Formula, Case, Theory, Remark, Share of the conduction band minimum on layer 1 from the bottom [%], Share of the conduction band minimum on layer 2 from the bottom [%], Share of the conduction band minimum on layer 3 from the bottom [%], Share of the conduction band minimum on layer 4 from the bottom [%]
4L WSe2 with the stacking sequence AbA/BcB/CaC/AcA, "sites lettered from the bottom, anions in capitals", r2SCAN+rVV10, not checked against measurements, 24, 38, 27, 11
4L MoS2 in the AbA/CaC/AcA/CbC configuration, "sites lettered from the bottom, anions in capitals", HSE06 on r2SCAN+rVV10 geometries, not checked against measurements, 0.00, 50, 50, 0.00
a 4-layer stack of InSe in AbbA BaaB AbbA BaaB stacking, "sites lettered from the bottom, anions in capitals", HSE06 on r2SCAN+rVV10 geometries, not checked against measurements, 19, 31, 31, 19
a 4-layer stack of H-MoTe2 in AbA BcB CaC AcA stacking, "sites lettered from the bottom, anions in capitals", HSE06 on r2SCAN+rVV10 geometries, not checked against measurements, 25, 38, 26, 11
"MoSe2 (4 ML, layer sequence AbA BcB AbA BcB)", "sites lettered from the bottom, anions in capitals", HSE06 on r2SCAN+rVV10 geometries, not checked against measurements, 15, 31, 40, 14
a 4-layer stack of BN in Ab Bc Ca Ac stacking, "sites lettered from the bottom, anions in capitals", rev-vdW-DF2 with spin-orbit coupling, not checked against measurements, 4, 20, 48, 28
AbA-BcB-CbC-BaB-stacked 4-layer WS2, "sites lettered from the bottom, anions in capitals", r2SCAN+rVV10, not checked against measurements, 19, 38, 34, 8